Computed values

[PBEsol+D3(BJ)] ordered Al2S1.5Se1.5 in P2/m, #10, [100] axis strained uniaxially by +1.5% (remark: doubtful): hole conductivity effective mass (directional harmonic mean) = 0.460 mₑ
[GGA-PBEsol] CaAl2SnO6 in R32, #155, under an applied pressure of 15 GPa (remark: doubtful): hole conductivity effective mass (directional harmonic mean) = 1.882 mₑ
[PBE+D3(BJ)] Sr6N2PSb in P4/mmm, #123: hole conductivity effective mass (directional harmonic mean) = 0.246 mₑ
[LDA+U] HfVO4 in P-4m2, #115 (remark: doubtful: the gap is so narrow that the bands may be inverted): hole conductivity effective mass (directional harmonic mean) = 1.983 mₑ